When TiCo4Ir (F-43m) is calculated with MACE-MPA-0 (machine-learned potential), the shear modulus (Hill average) is 89.96 GPa, the Young's modulus (Hill average) is 236.0 GPa, the elastic constant C11 is 325.7 GPa, the elastic constant C12 is 150.5 GPa, the elastic constant C44 is 91.57 GPa and the Poisson's ratio (Hill average) is 0.312.
We ran rev-vdW-DF2 on Sb2SSe2 (C2/m) (at 0.5 GPa) (remark: doubtful) and found that its hole mass (harmonic mean over directions) is 0.337 m_e.
We ran rev-vdW-DF2 on WRe$_{2}$S$_{2}$Se$_{4}$ (Cm) and found that its volume is 19.7 Å³ per atom.
When KNaBeGeCl$_{6}$ (R3) (-2% (0001) biaxial strain) is calculated with r2SCAN, the volume is 27.7 Å³ per atom.
We ran HSE06 on Ba2Mg2Sb3 (C2/m) and found that its lattice constant a is 18.22 Å, its lattice constant b is 4.829 Å, its lattice constant c is 13.50 Å, its density is 4.765 g/cm³, its mean distance to the nearest neighbour is 3.052 Å and its β of the conventional cell is 126.1 °.
When Ta$_{2}$Ag$_{9}$Ni (I4/mmm) (ordered I4/mmm structure with 67% unlike-atom pairs) is calculated with EV93 (remark: doubtful: a missing or small moment may come from starting with too little spin, or none), the density of states within about 0.4 eV of the Fermi level is 1.166 states/eV per atom and the largest spin moment on one atom is 0.031 μB.
We ran r2SCAN+rVV10 on ordered Zr$_{0.25}$Ti$_{0.75}$Te$_{2}$ (R$\bar{3}$m) and found that its formation energy is -0.87 eV per atom.
We ran r2SCAN on WCo$_{3}$ (Pm$\bar{3}$n) (nonmagnetic calculation) and found that its density of states within about 0.2 eV of the Fermi level is 2.147 states/eV per atom and its energy relative to the ferromagnetic start is 253.6 meV per Co atom.
We ran HSE06 on HgZn3S2Se2 (R3m) (-1% biaxial strain in the (0001) plane) and found that its strain normal to the (0001) plane is 0.646 %.
We ran vdW-DF-cx on AuAgBr5 (C2/m) (remark: doubtful: it relaxed to a cell whose proportions differ from the given one's by over 8%) and found that its formation energy is -0.37 eV per atom.
When AgCu$_{3}$Au$_{3}$In (P$\bar{6}$m2) is calculated with optPBE-vdW, the density of states within about 0.2 eV of the Fermi level is 0.228 states/eV per atom.
When Ag2In4BiSbS4 (C222) is calculated with r2SCAN, the volume is 28.4 Å³ per atom.
We ran HSE06+D3 on C$_{6}$H$_{14}$Fe$_{2}$N$_{4}$O$_{4}$S$_{2}$ (P$\bar{1}$) and found that its calculated band gap is 2.56 eV.
We ran rVV10 on CsRbCaH$_{4}$ (Cmcm) (remark: doubtful: it includes the strain energy of another functional's geometry) and found that its formation energy is -0.44 eV per atom.
We ran r2SCAN on SrO$_{4}$ (strontium superoxide) (C2/c) ([100]–[010] shear strain: +3.6%) and found that its mean distance to the nearest neighbour is 1.580 Å, its shortest distance from Sr to its first shell of neighbours is 2.555 Å and its longest distance from Sr to its first shell of neighbours is 2.990 Å.
We ran EV93 on Ag$_{2}$SbAlSe$_{4}$ (Ama2) (remark: doubtful: the gap is so narrow that the bands may be inverted) and found that its mean electron effective mass is 0.43 electron masses.
We ran EAM (force field) on TaNi$_{7}$ (Fm$\bar{3}$m) and found that its volume is 11.4 Å³ per atom.
We ran HSE06 on WPt$_{6}$Sn (P4/mmm) (remark: without LO-TO splitting) and found that its highest zone-center phonon frequency is 181 cm⁻¹.
When Fe$_{5}$Ge (P$\bar{3}$m1) (+0.5% (11$\bar{2}$0) biaxial strain) is calculated with PET-OMat-S (machine-learned potential), the volume is 11.8 Å³ per atom.
We ran HSE06 on ordered TiSe$_{1.5}$Te$_{0.5}$ (P$\bar{6}$m2) (remark: doubtful: it includes the strain energy of another functional's geometry) and found that its formation energy is -1.03 eV per atom.
When TaV$_{2}$Ni$_{6}$Mg$_{3}$ (Cmmm) is calculated with PET-OMat-S (machine-learned potential) (remark: without LO-TO splitting), the highest zone-center phonon frequency is 349 cm⁻¹.
When Cs$_{4}$CdBi$_{2}$Cl$_{12}$ (R$\bar{3}$m) is calculated with PBEsol, the mean electron effective mass is 0.54 electron masses.
We ran LDA on GaAlPAs (Pmm2) (-3% biaxial strain in the (001) plane) and found that its volume is 20.6 Å³ per atom.
When Ru$_{3}$Mo$_{3}$Ni$_{2}$ (P4mm) is calculated with r2SCAN, the formation energy is 0.08 eV per atom.